Calculated properties

- Au2InGaS4 in I-4, on the lattice of Ag2InGaS4: MACE-MPA-0 (machine-learned potential) (remark: without LO-TO splitting) highest Γ-point phonon frequency 287 1/cm
- LaGa3 in Pmmn: HSE06 average DOS within approximately ±0.2 eV of the Fermi level 0.198 states/eV per atom
- NbRh in P4/mmm, sheared by +1.2% between the [100] and [001] axes: vdW-DF-cx lowest zone-center optical phonon frequency (negative if imaginary) 161.1 1/cm
- CdLa₃O in Pm3̄m, +2% [110] uniaxial strain, lateral dimensions fixed: HSE06 (remark: doubtful) average DOS within approximately ±0.2 eV of the Fermi level 0.546 states/eV per atom
- BeHgZnS₃ in Imm2: PBEsol V/N 19 A^3/atom
- ZnYPd2 in P4/mmm: HSE06 Θ_D (elastic) 265.6 K
- Co₄Ni₂Al₃In₃ in I4/mmm: PBEsol calculated band gap 0.0 eV
- Sr₂Ag₂AsPO₈ in Amm2: r2SCAN longest Ag–neighbour distance in the first coordination sphere 2.555 Å